| formula | space group | theory | magnetic moment [μB per atom] |
|---|---|---|---|
| orthorhombic thorium digermanide (ThGe2) | Cmcm | DFT-r2SCAN | 0.00 |
| tetragonal AgCuGa2Se4 | I-4 | DFT-r2SCAN | 0.00 |
| tetragonal Mg2CrIr5B2 | P4/mbm | DFT-r2SCAN | 0.00 |
| tetragonal Ta3Nb | P4/mmm | r²SCAN+rVV10 | 0.00 |